Calculated properties

[HSE06-D3(BJ)//r²SCAN+rVV10] amorphous Al₂O₃ with 7.2×10¹⁴ OH/cm², MoCl5 adsorbed on a full inhibitor layer of butylphosphonic acid (bound by BuPO3H2 + OH* → PC4H10O3* + H2O; 5.4 per nm²), 1.11 nm² cell (remark: not checked against measurements; one patch of a glass that a learned potential made; the reference layer relaxed to a lower form; the slab has a lower form): energy change on adsorption of the intact molecule (negative if bound) = -0.61 eV
[r²SCAN on r²SCAN+rVV10 geometries] Al₂SiO₅ in non-crystalline form, reaction Si-O + H2O → Si-OH + H-O of one molecule with one Si-O bond, mean over 3 typical bonds (remark: barely checked against measurements; a learned potential made the glass; probably about 0.2 eV too low, to judge by coupled cluster on molecules; the search is unsure in glasses with a metal; at some sites the attacked bond doesn't fully break; at some sites a higher saddle may lie on the way): reaction barrier measured from the free molecule and the empty glass = 1.57 eV
[LAK on r²SCAN geometries] am-Ga₂O₃, Ga atom (bonded to 5 O; 2.84 Å from the defect) at interstitial H (charge -1; as a hydroxyl; nearest metals Ga at 2.4 Å, Ga at 2.4 Å, Ga at 2.5 Å, Ga at 2.8 Å and Ga at 3.2 Å) (remark: such values missed their lab check; a learned potential made the glass; metals trap two of the electrons, and in HSE06 such forms are almost never as stable as charge +1; includes a lasting rearrangement of the glass): ⁷¹Ga quadrupolar coupling constant C_Q = 13.2 MHz
[r2SCAN meta-GGA] hcp Ru(0001) / L12 Al3Sc(111) junction, listed from the bottom up, matched at 13:3 surface cells, strained by up to 1.3%, each crystal's close-packed rows turned from the last one's by 16° (remark: an idealized interface): interfacial layer separation between the bottom Ru and the top Al₃Sc = 2.20 angstrom, shortest Ru-Al distance between the lower Ru and the upper Al₃Sc = 2.43 angstrom, shortest Ru-Sc distance between the lower Ru and the upper Al₃Sc = 2.47 angstrom
[transition-state theory on r²SCAN+rVV10] amorphous SiO₂ with 4.1×10¹⁴ OH/cm², tetrakis(ethylmethylamido)hafnium adsorbed on a full inhibitor layer of (dimethylamino)trimethylsilane (bound by SiMe3(NMe2) + H* → SiC3H9* + C2H7N; 2.8 per nm²), less one molecule per cell,, 1.45 nm² cell, gas at 10 Pa (remark: not checked against measurements; one patch of a glass that a learned potential made; the slab has a lower form; with estimated vibrations): log10 of the equilibrium site occupancy (fraction of sites) by the intact molecule at 250 °C, neglecting reactions = -9.6
[optB88-vdW//rev-vdW-DF2] the reaction Rh(CH2CHCH2)3(g) + 3/2 H2(g) → Rh(s) + 3 CH3CHCH2(g) (remark: this method missed its lab check, putting depositions too far uphill): reaction energy (electronic) = -1.96 eV, reaction free energy at 200 °C with each gas at 1 bar = -2.61 eV, reaction free energy at 300 °C with each gas at 1 bar = -2.79 eV, reaction free energy at 400 °C with each gas at 1 bar = -2.95 eV
[HSE06 hybrid DFT] a-Al₂O₃/a-InGa₃Zn₂O₈ interface with a nearby oxygen vacancy, 4.0 Å into the amorphous Al2O3 from interface 2, at a site bonded to 3 Al (remark: one site in one model; shallow levels aren't counted; the defect moves or rebonds away from this site; a lower structure may be missing): only stable charge state within the gap of amorphous InGa₃Zn₂O₈ = 2 e
[r²SCAN+rVV10] T-phase (P42/nmc) Hf₀.₅Zr₀.₅O₂ (101) film with 6 layers of metal ions and vacuum on both sides, indexed on a 3.6 × 3.6 × 5.2 Å cell, Hf and Zr in alternate planes, bare, doped with 2 N for O and 1 O vacancy per 45 Å² cell, dopants in the middle layers (remark: not checked against measurements; the doped film is only metastable): mean number of cations bound to N = 4, mean nitrogen bond length ⟨d⟩ = 2.180 angstrom, average Bader effective charge of N = -1.71 e, closest N···N contact distance = 2.75 angstrom, minimum N–oxygen vacancy separation = 2.27 angstrom, mean bond-vector change far from the dopant atoms = 0.13 angstrom
[PBEsol on r²SCAN+rVV10 geometries] 180° DW on (11-20) in wurtzite-type Zn₀.₅₀₀Mg₀.₅₀₀O, the armchair inversion boundary, one random arrangement of 240 sites (remark: not checked against measurements): domain-wall energy = 172 mJ/m², mean barrier for uniform one-step translation of the domain wall without kinks or nuclei = 114 mJ/m²
[harmonic free energies on RPBE//rev-vdW-DF2] H adlayer on the mixed Al/Ru-terminated RuAl(110) surface, 1.01 nm² cell (remark: not checked against measurements; rough, and ignores reactions): θ_eq at 200 °C and 10 Pa H₂ = 7.9 per nm², θ_eq at 300 °C and 10 Pa H₂ = 0.0 per nm², θ_eq at 400 °C and 10 Pa H₂ = 0.0 per nm²
[ωB97M-V/C-PCM//B3LYP-D4] the aqueous cleavage of the Si-Si bond of Si(OH)3-SiH3 (a cluster model of silicon) by water (helped by F⁻), 3 further explicit waters, etchant at 1 mol/L, associative path (remark: this method missed its lab check; the change with temperature is unreliable): common logarithm of the transition-state theory (TST) rate per bond per second in 1 molar etchant at 80 °C = 2.2
[a collision-limit estimate on r²SCAN-D4//PBE0-D3(BJ)] the gas-phase reaction PH2 → PH + H (remark: not checked against measurements): maximum possible log10 k∞ at 200 °C, k∞ in s⁻¹ = -19.6, maximum possible log10 k∞ at 300 °C, k∞ in s⁻¹ = -13.4, maximum possible log10 k∞ at 400 °C, k∞ in s⁻¹ = -9.1